Calculated properties

With r²SCAN+rVV10, we obtain for the etch step (*Ge)2(*GeBr)GeBr + H2O(g) + H2O(g) → (*Ge)2(*GeBr)Ge(OH) + HBr(g) + H2O(g) (H2O replacing Br, with a second H2O as the proton's relay) on (2×1)-reconstructed Ge(100) surface with each dimer atom capped by a single Br (simulation box with 1.28 nm² in-plane area) (remark: the saddle may be that of another motion) a Ge-O distance at the transition state (a bond that the reaction forms) of 1.81 Å, a O-H distance at the transition state (a bond that the reaction forms) of 1.01 Å, a Br-H distance at the transition state (a bond that the reaction forms) of 1.82 Å, a transition-state O-H bond length, shorter of the two bonds broken of 1.12 Å, a transition-state O-H bond length, longer of the two bonds broken of 1.71 Å and a scissile Ge–Br bond length in the transition structure of 3.71 Å.